r²SCAN gives substitutional manganese on the molybdenum site (Mn(Mo)) (site 2 of 2) in β-MgMoO4 (space group C2/m) (1-in-4 replacement) a net spin magnetisation per cell of 1 Bohr magnetons and a largest local spin magnetic moment μ_spin of 0.785 Bohr magnetons.